[r2SCAN meta-GGA] Pt₄CoFe₃ (Pmma): average Bader charge of Fe = 0.81 e, average Bader charge of Co = 0.51 e, average Bader charge of Pt = -0.74 e
[r²SCAN+rVV10] Zr₃Ba₂S₈ (C2/m): average Bader charge of Ba = 1.53 e, average Bader charge of Zr = 2.22 e, average Bader charge of S = -1.22 e